DFT results

## cubic cadmium peroxide, neutral Li in an interstitial position, supercell of 24 atoms, under cadmium-rich conditions
MS1 results
remark: doubtful: it includes the strain energy of another functional's geometry
defect formation enthalpy ΔH_f: -0.76 eV

## InAlGa2P2Sb2 in #1
DFT (PBEsol) results
bulk modulus: 63 GPa

## TiPt3CuAg in Pm
PET-OMAD-S (machine-learned potential) results
mean atomic volume: 14.6 Å^3/atom

## Co5Al6 in C2/m, Pt substituting for Co (14-fold site), 1 in 15
SOGGA results
electronic DOS in a window of about ±0.4 eV centered on the Fermi energy: 0.453 states/eV per atom

## FeTeO3F in #14, neutral O vacancy (site 1 of 3), 48-atom supercell
DFT (r2SCAN) results
remark: not the ground state
net μ_spin per cell: 38 μB
maximum local spin moment: 4.061 μB

## NbMo3S7Se in #6, neutral Mo self-interstitial, 24-atom supercell
GFN1-xTB (tight binding) results
remark: doubtful: the cells may differ in a second way, such as a distortion that only some of them made, so their differences needn't come from the stated change
electronic DOS in a window of about ±0.4 eV centered on the Fermi energy: 0.459 states/eV per atom

## Zn2SiGeP3Sb in P1
hybrid DFT (HSE06) results
bulk modulus: 76 GPa

## CrMnCoSi in F-43m, neutral Mn-on-Si antisite, 32-atom cell
DFT (r2SCAN) results
remark: doubtful: the cell may not be fully relaxed
average outward movement of the atoms coordinating the defect site: 0.000 Å
maximum change in position of a host atom: 0.090 Å

## IrRhCoCu in #156
DFT (r2SCAN) results
electronic DOS in a window of about ±0.2 eV centered on the Fermi energy: 0.637 states/eV per atom
average Fermi velocity: 4.925 10⁵ m/s
degree of spin polarisation around E_F: -14.65 %
shear modulus (VRH average): 105.1 GPa
Hill-averaged Young's modulus: 275.5 GPa
c11: 439.6 GPa

## Ni3Ag6In2 in #12
BEEF-vdW results
electronic DOS in a window of about ±0.4 eV centered on the Fermi energy: 0.507 states/eV per atom

## Ge8S3Se5 in P1
evGW0@r2SCAN results
theoretical largest eigenvalue gap in the neighborhood of the Fermi level: 1.456 eV
theoretical electronic gap between occupied and empty levels: 1.456 eV

## In5GaP3As3 in #25
HISS results
theoretical largest eigenvalue gap in the neighborhood of the Fermi level: 1.345 eV
theoretical electronic gap between occupied and empty levels: 1.345 eV